1. Y₂AuTe (Cmcm, no. 63): r2SCAN meta-GGA formation energy -1.25 eV per atom
2. RbScSe₂ (R3̄m, no. 166), point defect As_{Se}: r2SCAN+rVV10, against HSE06's band edges defect's deepest level, from the nearer band edge 0.75 eV, dopant acceptor level above the valence-band top 0.75 eV
3. YCuTe2 (P3m1): r2SCAN+rVV10 density 6.10 g/cm³, cohesive energy 4.42 eV/atom
4. FeTi₁₆Sn₃O₄₀ (P1, no. 1): r2SCAN meta-GGA net magnetic moment 0.00 μB per atom
5. Cu2HgSiTe2Se2 (C2): HSE06 hybrid DFT theoretical least direct gap 0.84 eV, density 6.28 g/cm³, energy above competing phases 22 meV/atom
6. BaMg₂F₆ (P4/mmm, no. 123): r2SCAN meta-GGA shear modulus 29 GPa, Young's modulus 77 GPa
7. Nb₃Se₂ (I4/mmm, no. 139): vdW-DF3-opt2 net magnetic moment 0.00 μB per atom
8. YFe5Al7 (Imm2), (001) surface: r2SCAN meta-GGA adsorption energy of H by r2SCAN -0.796 eV, adsorption energy of CO by r2SCAN -1.99 eV, adsorption energy of H less that of CO by r2SCAN 1.19 eV
9. NaGe₃SbTe₅ (R3m, no. 160): r2SCAN+rVV10 bulk modulus 39 GPa
10. Sr₈Zr₇MoO₂₄ (P1̄, no. 2): r2SCAN0 theoretical band gap 3.06 eV
11. Mn3(PO4)2 (P21/c), (10-4) surface: r2SCAN+rVV10 surface energy 0.74 J/m²
12. LiPr₂(CN₂)₂F₃ (C2/c, no. 15): r2SCAN meta-GGA formation energy -2.06 eV per atom
13. Ca₃CrN₄ (Pmn2₁, no. 31): HSE06 with spin-orbit coupling where it matters, over all directions mean electron effective mass 2.48 electron masses
14. BaGaF₅ (P2₁2₁2₁, no. 19): r2SCAN+rVV10 density 5.29 g/cm³, energy above competing phases -86 meV/atom, cohesive energy 4.96 eV/atom
15. Ag₂ZnGeSe₄ (I4̄, no. 82): the study of doping limits (r2SCAN+rVV10, against HSE06's band edges) n-type doping limit below the conduction-band bottom 0.38 eV, p-type doping limit above the valence-band top 0.13 eV
16. RbTbSe₂ (R3̄m, no. 166): r2SCAN+rVV10 formation energy -2.04 eV per atom
17. HgGaSbTe (Pmn2₁, no. 31): HSE06 hybrid DFT theoretical band gap 0.39 eV
18. Zr₃Ti₂Ga₃(213̄1) slab (P6₃/mcm, no. 193): r2SCAN+rVV10 work function 4.09 eV
19. Sc₄GeS₃ (I4/mmm, no. 139): r2SCAN+rVV10 shear modulus 68 GPa, Young's modulus 167 GPa
20. Zr₂₇Ti₂₆WC₅₄ (P1̄, no. 2): r2SCAN meta-GGA formation energy -0.92 eV per atom
21. NiAuSn₂ (P3̄m1, no. 164): r2SCAN meta-GGA shear modulus 40 GPa, Young's modulus 107 GPa
22. Hf₄InN (P2/m, no. 10), single vanadium impurity atom: r2SCAN meta-GGA heat of solution of V 0.42 eV, heat of solution of V at saturation 0.42 eV, change of volume by one atom of V -3.9 Å³
23. Mg₃Ga₂S₆ (R3, no. 146): HSE06 hybrid DFT theoretical band gap 3.21 eV
24. Li₂Pd₅Si(201) slab (Pbam, no. 55): the study of adsorption in BEEF-vdW (on RPBE's structures) spread of the adsorption energy of H over BEEF-vdW's ensemble 0.11 eV, spread of the adsorption energy of S over BEEF-vdW's ensemble 0.20 eV, spread of the adsorption energy of H less that of S over BEEF-vdW's ensemble 0.14 eV